First-principles data

tetragonal BaHfFe<sub>2</sub>Si<sub>2</sub> (P4mm, tetragonal), (100) biaxial strain, ε = -1.6%
functional: PBE
calculated band gap: 0.0 eV

CdAs2 (I4122), +3% biaxial strain in the (001) plane, other dimensions held
functional: CHGNet 0.3.0 (machine-learned potential)
lowest Γ-point phonon frequency excluding acoustic modes (imaginary reported as negative): 36.54 cm⁻¹

cubic cuprous oxide (Cu<sub>2</sub>O) (Pn-3m, cubic)
functional: r²SCAN
directional harmonic mean hole mass ⟨1/m<sub>h</sub>*⟩⁻¹: 0.440 m₀
G<sub>H</sub>: 6.01 GPa
polycrystalline Young's modulus (Hill): 17.74 GPa
second-order elastic constant C<sub>11</sub>: 137.5 GPa
second-order elastic constant C<sub>12</sub>: 119.8 GPa
expt.: hole mass = 0.7 m_e, shear modulus = 10.35 GPa (cuprite), Young's modulus = 30.12 GPa (cuprite), C11 = 121 GPa, C12 = 108.6 GPa (cuprite, 293 K)

trigonal NbWAl<sub>10</sub> (P312, trigonal)
functional: LDA
calculated band gap: 0.0 eV